Calculated properties

Calculations on the Vac_O^0 defect (site 2 of 3) in Fe2Cs4O5 (C2/c) (44-atom cell, chemical potentials of the pure elements) with PBEsol (remark: not the ground state) yield a defect formation energy of 3.2 eV.
With r²SCAN+SOC, we obtain for the In_Te^0 defect in In2Te (P-3m1) (indium-rich, 54 atoms/cell) (remark: doubtful: it includes the strain energy of another functional's geometry) a defect formation energy of 0.4 eV.
Calculations on the Sr_i^0 defect in Ni4SrSbAs2 (P4/mmm) (32-atom cell, chemical potentials of the pure elements) with r²SCAN yield a defect formation energy of 2.7 eV.
With LAK, we obtain for a neutral O interstitial in LiAlPb2O6 (R3) (40-atom cell, from the pure elements) (remark: doubtful: it includes the strain energy of another functional's geometry) a defect formation energy of 1.8 eV.
Calculations on the Vac_O^0 defect (site 2 of 2) in BiYMg2O6 (R3) (40-atom cell, chemical potentials of the pure elements) with SevenNet-l3i5 (machine-learned potential) yield a defect formation energy of 2.7 eV.
Calculations on the Mg_Sc^0 defect (site 1 of 3) in Pt4Sc5Mg (P4/mmm) (40-atom cell, chemical potentials of the pure elements) with vdW-DF2 (remark: doubtful: it includes the strain energy of another functional's geometry) yield a defect formation energy of 0.3 eV.
Calculations on a neutral H interstitial in Zr2TiVS8 (P-3m1) (36-atom cell, from the pure elements) with SevenNet-0+D3(BJ) (machine-learned potential) yield a defect formation energy of 0.7 eV.
Calculations on the Vac_Cd^0 defect (site 2 of 6) in Cd6SSe4Te (Cm) (36-atom cell, chemical potentials of the pure elements) with LDA (remark: doubtful: it includes the strain energy of another functional's geometry) yield a defect formation energy of 3.2 eV.